- ordered ScIn<sub>0.5</sub>Ga<sub>0.5</sub>Se<sub>3</sub> (R3): PBEsol CBM effective mass 0.43 m₀
- ordered Rb<sub>0.5</sub>Li<sub>0.5</sub>TaO<sub>3</sub> (Pmm2): PBE CBM effective mass 0.49 m₀